Simulation summary

r²SCAN on HSE06 geometries predicts that a C–S defect pair (Cᵢ–S_{C}) in cubic diamond (C) (charge +1, spin 1/2, about C1 symmetry, nucleus: C with 4 C at 1.50 to 1.56 Å, 2.19 Å from the atom with the most spin) (remark: in a test radical the isotropic part was over 25% off the all-electron value) has an isotropic ¹³C hyperfine coupling constant of 48.2 MHz and a b(¹³C) (where A∥ = a + 2b) of 3.91 MHz.
PBEsol on HSE06 geometries gives Mg on Si's site next to Si on C's site in 4H-SiC [P63mc] (4H polytype, charge -1, spin 1/2, on the quasi-cubic site of C and the quasi-cubic site of Si, about C3v symmetry, nucleus: C with 4 Si at 1.92 to 1.95 Å and 1 Mg at 2.41 Å, 4.82 Å from the atom with the most spin) an isotropic ¹³C hyperfine coupling constant of 27.5 MHz, a b(¹³C) (where A∥ = a + 2b) of 0.29 MHz and a Voronoi spin population of the atom of 0.005 electrons.